compound; symmetry; case; functional; remark; result; experiment
ZnCdMg₂Te₄; Amm2; -; HSE06; -; "calculated widest gap near the Fermi level 2.262 eV; calculated gap between filled and empty levels 2.262 eV"; -
Pb4Sn2SeTe5; P3m1; -; PBEsol; -; "calculated widest gap near the Fermi level 0.300 eV; calculated gap between filled and empty levels 0.300 eV"; -
SrBa₃O₄; Cmmm; S-on-O substitution (next to 4 Ba and 2 Sr), 25% S-doped; HSE06; -; "calculated widest gap near the Fermi level 3.548 eV; calculated gap between filled and empty levels 3.548 eV"; -
HfAg₂RbCsSe₄; P2; neutral Rb vacancy, 36-atom host supercell; HSE06; -; "calculated widest gap near the Fermi level 2.631 eV; calculated gap between filled and empty levels 0.000 eV"; -
wurtzite BP; -; Co-on-B substitution, substituted fraction x = 1/24; HSE06; -; "calculated widest gap near the Fermi level 1.141 eV; calculated gap between filled and empty levels 1.141 eV"; undoped BP (zinc blende, F-43m): band gap 2.0 eV
Pb4F7I; Cmcm; -; HSE06; -; "calculated widest gap near the Fermi level 3.832 eV; calculated gap between filled and empty levels 3.832 eV"; -
GdO2; C2/m; N substituting for O (4-fold site), 1 in 16; HSE06; doubtful; "calculated widest gap near the Fermi level 3.506 eV; calculated gap between filled and empty levels 1.597 eV; net spin moment of the cell 55 μB; largest spin moment on one atom 6.847 μB"; -
SnS₂; I4₁/amd; -; evGW0@r2SCAN; -; "calculated widest gap near the Fermi level 2.290 eV; calculated gap between filled and empty levels 2.290 eV"; SnS2 (phase not stated): band gap 2.18 eV (bulk)